Calculated properties

[PET-OMat-S (machine-learned potential)] Al4GaIn3 (space group No. 6): bulk modulus = 47 GPa
[PET-OMat-S (machine-learned potential)] NiPtPdCo (space group No. 6): bulk modulus = 167 GPa
[PBE+D3(BJ)] BaSrPb6 (space group Fm-3m): bulk modulus = 37 GPa
[PBEsol] ZnCdGa4O8 (space group F-43m): bulk modulus = 179 GPa
[SevenNet-l3i5 (machine-learned potential)] HfSnGeSiO8 (space group No. 47): bulk modulus = 213 GPa
[WC] c-silicon: bulk modulus = 94 GPa [expt.: bulk modulus 98 GPa (isothermal)]
[SevenNet-l3i5 (machine-learned potential)] InGaN2 (space group P-4m2): bulk modulus = 147 GPa
[MACE-MPA-0 (machine-learned potential)] α-quartz germania (space group No. 152): bulk modulus = 41 GPa [expt.: bulk modulus 34.3 GPa (quartz structure, isothermal, no pressure derivative given, static compression)]
[SevenNet-0 (machine-learned potential)] Bi2Ni (space group No. 12): bulk modulus = 50 GPa
[PBEsol] WTiO5 (space group No. 31): bulk modulus = 152 GPa
[MACE-MPA-0 (machine-learned potential)] Al12MoWTaZr (space group No. 25): bulk modulus = 150 GPa
[PBEsol] YGaAlN3 (space group Cc): bulk modulus = 166 GPa
[PBEsol] CsKAs2F12 (space group P-1): bulk modulus = 10 GPa
[PET-OMAD-S+D3(BJ) (machine-learned potential)] PdRbCsBr3Cl3 (space group No. 5): bulk modulus = 19 GPa
[SevenNet-0 (machine-learned potential)] Al2CTe (space group R3m): bulk modulus = 32 GPa
[SevenNet-l3i5 (machine-learned potential)] TiSiN2O (space group No. 9): bulk modulus = 116 GPa
[PBEsol] MoW2Ge2Si4 (space group No. 42): bulk modulus = 214 GPa
[PET-OMat-S+D3(BJ) (machine-learned potential)] Si2AsP (space group No. 8): bulk modulus = 35 GPa
[MACE-MPA-0 (machine-learned potential)] GeSi3C3Sn (space group Pmm2): bulk modulus = 136 GPa
[PET-MAD-S 1.6 (machine-learned potential)] Ag3Ca3AsP2 (space group No. 189): bulk modulus = 69 GPa
[PBEsol] SnMg2SiN4 (space group No. 4): bulk modulus = 147 GPa
[PET-OMat-S+D3(BJ) (machine-learned potential)] Cd4STe3 (space group No. 25): bulk modulus = 43 GPa
[GFN1-xTB (tight binding)] CoIrNi2Si4 (space group P21/m) (remark: doubtful: it relaxed to a cell whose proportions differ from the given one's by over 8%): bulk modulus = 127 GPa
[PBEsol] luzonite AlGa3As4 (space group P-43m): bulk modulus = 70 GPa
[PET-OMat-S (machine-learned potential)] Sn2GeSi5 (space group Amm2): bulk modulus = 66 GPa
[PET-OMAD-S (machine-learned potential)] AlIn2Sc3N6 (space group No. 12): bulk modulus = 199 GPa
[PET-MAD-S 1.6 (machine-learned potential)] SnSi2CGe2 (space group No. 44): bulk modulus = 92 GPa
[PBEsol] MgZnO2 (space group P4/mmm): bulk modulus = 166 GPa
[PBEsol] In3PAs2 (space group Imm2): bulk modulus = 59 GPa
[PET-OMat-S (machine-learned potential)] PbSnSi3Ge5 (space group No. 1): bulk modulus = 55 GPa
[SevenNet-0 (machine-learned potential)] VTaTi2O8 (space group No. 1): bulk modulus = 182 GPa
[GFN1-xTB (tight binding)] SiGe3C4 (space group No. 221): bulk modulus = 184 GPa